Computed values

CaMg2Ga2N4 (Cm) / DFT-r2SCAN / net moment: 0.00 μB per atom